DFT results

r²SCAN run on α-tantalum hemicarbide (space group P-3m1, trigonal), Cl(C) center, dopant: Cl, 25% finished: density of electronic states g(E) within roughly 0.4 eV on either side of the Fermi level = 0.454 states/eV per atom
HISS run on NiAgF2 (space group R-3m, rhombohedral), (11-20)-oriented surface, 7.3 Å slab finished: calculated energy band gap = 0.00 eV
GGA-PBEsol run on Zr3Ni4Si2 (space group P-62m, hexagonal), (10-10)-oriented surface, 16.3 Å slab finished: surface formation energy = 2.41 J m-2
PET-MAD-S 1.6 (machine-learned potential) run on Au5Ag5Sn2 (space group C2/m, monoclinic), Cd(Au) center (next to 7 Ag, 3 Au and 2 Sn), sublattice concentration 1/15 finished: substitutional energy = -0.10 eV